- (101)-oriented Rb2TlBi2F10 surface in Pmmm: r2SCAN surface formation energy 0.21 J m-2
- Zr2SiO6 in P21/c: r2SCAN mass density 4.99 g/cc, E_hull (compound itself excluded from the hull) 76 meV/atom, cohesive energy per atom 7.13 eV/atom